GGA-PBEsol run on shandite-type Ni3Tl2S2 finished: theoretical Eg = 0.0 eV
GFN1-xTB (tight binding) run on PbSi7C8 (space group Pm) finished: theoretical Eg = 1.9 eV
PBE+U run on WMoTe4, sheet finished: E_vac − E_CBM = 3.8 eV
GGA-PBE run on palladinite (PdO) finished: elastic stiffness constant C44 = 28.34 GPa, νH = 0.396, polycrystalline P-wave velocity = 5.111 km/s, vt (polycrystal) = 2.117 km/s, Debye temperature from elastic constants = 303.7 K
GW (G0W0@PBE) run on NaCl-type SrO, uniaxially strained by +2% along [001] finished: theoretical Eg = 4.9 eV [expt.: unstrained SrO (NaCl type, Fm-3m): band gap = 6.0 eV (approximate)]
CHGNet 0.3.0 (machine-learned potential) run on Pt4GeSi3 (space group Pm), uniaxially strained by +0.8% along [010] finished: E_strained − E_unstrained = 0.079 meV atom⁻¹, uniaxial normal stress (compression negative) = 0.259 GPa
PET-OMAD-S (machine-learned potential) run on C3Si (space group P-4m2), biaxial ε∥ = +2%, (001) plane finished: E_strained − E_unstrained = 10.94 meV atom⁻¹, average in-plane stress (tensile positive) = 10.65 GPa
GGA-PBEsol run on HfZrC2 (space group R-3m), +5.4% shear strain between [0001] and [1-100] finished: mean density of states in a window of roughly ±0.2 eV centred on EF = 0.142 states/eV per atom, E_strained − E_unstrained = 21.58 meV atom⁻¹, shear stress = 10.12 GPa